crystal & space group & case & functional & remark & result \\
\hline
CaGa4 & I4/mmm, no. 139 & - & LDA & - & density of states within about 0.2 eV of the Fermi level 0.203 states/eV per atom \\
Au3In & Pmmn, no. 59 & +1.5% biaxial strain in the (001) plane, other dimensions held & r2SCAN & - & density of states within about 0.2 eV of the Fermi level 0.304 states/eV per atom; mean in-plane stress, positive in tension 3.836 GPa \\
IrAg3 & Pm-3m, no. 221 & - & r2SCAN & doubtful & density of states within about 0.2 eV of the Fermi level 0.740 states/eV per atom; mean Fermi velocity 4.669 10⁵ m/s \\
D022 VPd3 & I4/mmm & -1% biaxial strain in the (001) plane & HISS & - & density of states within about 0.2 eV of the Fermi level 0.281 states/eV per atom; spin polarisation near the Fermi level -28.74 %; largest spin moment on one atom 2.436 μB \\
TiTa2Nb3 & P4/mmm, no. 123 & -1.5% uniaxial strain along [110] & WC & - & density of states within about 0.2 eV of the Fermi level 1.677 states/eV per atom \\
Ni2AgGa2 & P-3m1, no. 164 & - & PBEsol & - & density of states within about 0.2 eV of the Fermi level 0.463 states/eV per atom; shear modulus (Hill average) 30.79 GPa; Young's modulus (Hill average) 85.88 GPa; elastic constant C11 180.2 GPa; elastic constant C12 126.9 GPa; elastic constant C13 86.16 GPa \\
Mg2Pd & P-3m1, no. 164 & - & r2SCAN & - & density of states within about 0.2 eV of the Fermi level 0.341 states/eV per atom; Drude plasma energy (mean over directions) 7.392 eV; Drude plasma energy (in the basal plane) 7.482 eV; Drude plasma energy (along c) 7.209 eV; resistivity times mean free path, ρλ (mean over directions) 9.616 10⁻¹⁶ Ω m²; resistivity times mean free path, ρλ (in the basal plane) 9.385 10⁻¹⁶ Ω m² \\
TiGeSi & C2/m & - & PBEsol & - & density of states within about 0.2 eV of the Fermi level 0.516 states/eV per atom; resistivity times mean free path, ρλ (mean over directions) 9.666 10⁻¹⁶ Ω m² \\
La3YO & Pm-3m, no. 221 & at 0.5 GPa & PBEsol+SOC & - & density of states within about 0.2 eV of the Fermi level 0.826 states/eV per atom \\
BaZnCuSi & R3m, no. 160 & - & MS-B86bl & - & density of states within about 0.2 eV of the Fermi level 0.601 states/eV per atom; mean Fermi velocity 4.197 10⁵ m/s \\
T′-La2CuO4 & - & +1% biaxial strain in the (110) plane & AM05 & - & density of states within about 0.2 eV of the Fermi level 0.146 states/eV per atom \\
HfW2SiC4 & P3m1, no. 156 & - & PBEsol & - & density of states within about 0.2 eV of the Fermi level 0.228 states/eV per atom; shear modulus (Hill average) 48.57 GPa; Young's modulus (Hill average) 135.5 GPa; elastic constant C11 294.1 GPa; elastic constant C12 178.5 GPa; elastic constant C13 181.2 GPa \\